Simulation summary

Calculations on Au on Si's site in 4H-SiC in P63mc (4H polytype, charge -2, spin 1/2, on the hexagonal site of Si, about Cs symmetry, nucleus: Si with 4 C at 1.80 to 1.91 Å, 3.07 Å from the atom with the most spin, mean of 2 alike) with DFT-HSE06 (remark: the isotropic part lacks core polarization) yield a ²⁹Si isotropic hyperfine coupling constant of -12.8 MHz and an anisotropic ²⁹Si hyperfine constant b (A∥ = a + 2b) of -0.62 MHz.
Calculations on the Hf–B complex (Hf_{Si}–B_{Si}) in β-Si₃N₄ in P6₃/m, No. 176 (charge 0, spin 1/2, about Cs symmetry, nucleus: Si with 4 N at 1.69 to 1.76 Å, 1.76 Å from the atom with the most spin) with r2SCAN on HSE06 geometries (remark: the isotropic part lacks core polarization) yield a ²⁹Si isotropic hyperfine coupling constant of 22.6 MHz and an anisotropic ²⁹Si hyperfine constant b (A∥ = a + 2b) of 0.40 MHz.
Calculations on the vacancy–Sn complex (V_{Si}–Sn_{Ge}) in zinc-blende SiGe (an ordered alloy, charge +1, spin 1/2, about Cs symmetry, nucleus: Si with 4 Ge at 2.40 Å, 6.09 Å from the atom with the most spin, mean of 2 alike) with PBEsol on HSE06 geometries (remark: sensitive to the k-mesh; the isotropic part lacks core polarization) yield a ²⁹Si isotropic hyperfine coupling constant of -6.63 MHz and an anisotropic ²⁹Si hyperfine constant b (A∥ = a + 2b) of -1.61 MHz.
With DD-PBE0 on HSE06 geometries, we obtain for Al on Si's site next to Au on Si's site in diamond cubic Si in Fd-3m (charge 0, spin 1, about C3v symmetry, nucleus: Si with 4 Si at 2.35 to 2.36 Å, 5.94 Å from the atom with the most spin, mean of 6 alike) (remark: the ground state is unsure; the isotropic part lacks core polarization) a ²⁹Si isotropic hyperfine coupling constant of -7.74 MHz and an anisotropic ²⁹Si hyperfine constant b (A∥ = a + 2b) of -2.16 MHz.